With LDA, we obtain for Zn substituting for Hg in cubic Cd3HgS4 (#215) (sublattice concentration 1/4) (remark: doubtful) a substitution energy of -0.99 eV.

Calculations on a neutral vacant C site in tetragonal Ti3Nb2CN4 (#107) (periodic cell with 50 atoms) with r2SCAN yield a mean outward shift of the defect site's first shell of neighbours of 0.051 Å and a largest shift of a host atom of 0.106 Å.

With LDA, we obtain for a (110)-oriented tetragonal AgCu9 surface (#123) (7.3 Å slab) a work function of 4.68 eV.

Calculations on neutral antisite S on the Se sublattice (site 5 of 5) in monoclinic Zn8SSe7 (#8) (vs. pure elements, 32 atoms/cell) with PBEsol (remark: doubtful: it relaxed to a cell whose proportions differ from the given one's by over 8%) yield a formation energy of -0.28 eV.

With optB88-vdW, we obtain for a (10-10) film of Rh2In2Sn (approximately 8 Å thick, indexed in the ordered unit cell, with Al on the outermost In sites) (remark: doubtful) a density of states within about 0.2 eV of the Fermi level of 0.523 states/eV per atom.

With PET-OMat-S (machine-learned potential), we obtain for trigonal PdAu3In3Sn3 (#156) a shear modulus (Hill average) of 17.12 GPa, a Young's modulus (Hill average) of 47.19 GPa, an elastic constant C11 of 78.88 GPa, an elastic constant C12 of 55.67 GPa, an elastic constant C13 of 50.60 GPa and an elastic constant C33 of 112.3 GPa.

With r2SCAN+SOC, we obtain for a (010)-oriented orthorhombic Ag3SF2 surface (#71) (9.8 Å slab) a work function of 5.30 eV.

With r2SCAN, we obtain for monoclinic Al5As2Sb3 (#8) an electron effective mass of 0.37 m_e.

Calculations on a (001)-oriented orthorhombic BiAlO3 surface (#54) (9.8 Å slab) with WC yield an ionization potential of 5.19 eV.

With LDA, we obtain for a sheet of trigonal Mg2MnI6 (#162) (1L) a magnetic moment of 0.56 μB/atom.

With r2SCAN, we obtain for a sheet of Mo2SSe2Te (remark: doubtful) an electron affinity of 3.64 eV.

With r2SCAN, we obtain for a (110)-oriented tetragonal La2PdGa surface (#123) (12.9 Å slab) a work function of 2.74 eV.